Simulation summary

When bis(tert-butylimido)bis(dimethylamido)molybdenum adsorbed on bare Ru(0001) (1.57 nm² cell, gas at 10 Pa) is calculated with transition-state theory on optB88-vdW//r²SCAN+rVV10 (remark: not checked against measurements), the log10(θ) at adsorption-desorption equilibrium for the intact molecule, 250 °C, reactions ignored is 0.0.
We ran r²SCAN + T-matrix and Boltzmann transport on the O vacancy in ZnInGaO4 [R3m, no. 160] (ordered cell, site: O (nearest neighbors 1 Ga, 3 Zn), charge state: +2, defect conc.: 1e20 cm^-3, carrier scattering excluded, directional avg.) (remark: this method missed its lab check on dopants that give free carriers; the defect's scattering is probably a little low; the real, disordered material conducts heat much less well; probably a little high, from the phonon mesh; a lower structure may have been missed; this charge state may not be the stable one) and found that its loss of lattice thermal conductivity (LTC) at room temperature is 26 % and its excess thermal resistivity at room temperature is 14 m K/kW.
When Fe(CO)5 on α-cristobalite SiO2(101) with 4.9 single silanols per nm² (molecular adsorption, coverage 0.61 nm⁻²) is calculated with rev-vdW-DF2//r²SCAN+rVV10 (remark: the same calculation in r2SCAN+rVV10 missed its lab check), the adsorption energy (negative if bound) is -0.42 eV.
We ran r²SCAN+rVV10 on a polar o-phase (Pca21) HfO2 (011) film with 8 layers of metal ions and vacuum on both sides (polar axis along c, 3 HF adsorbed on each surface per 37 Å² cell) (remark: the same calculation in HSE06 missed its lab check; sensitive to the arrangement of H; the k-mesh can miss a band edge) and found that its ionization energy (IE) from the bulk VBM at the face with positive polarization charge is 6.81 eV and its ionisation energy from the bulk band edge (polarisation's negative face) is 8.57 eV.